Calculated properties

Crystal & Symmetry & Case & Theory & Remark & Result \\
\hline
BiSbTe3 & P21/m & 2D sheet, N = 2 layers & r2SCAN & - & ionisation energy 4.9 eV \\
TiMoC2 & R-3m & (11-20) surface, 4.5 Å film & r2SCAN & - & N(E) within ~0.2 eV of EF 0.371 states/eV per atom \\
WMoSe3Te & P3m1 & neutral W vacancy, 24-atom cell & r2SCAN+D3(BJ) & doubtful: the moment doesn't fit the electron count, so bands are partly filled on this k-mesh & M_tot per cell 1.877 μB; maximum local spin moment 0.271 μB \\
InGa3Se3S & P3m1 & substitutional tin on the gallium site (site 1 of 3), 1 of 12 replaced & r2SCAN+D3(BJ) & doubtful & c lattice constant 16.19 Å \\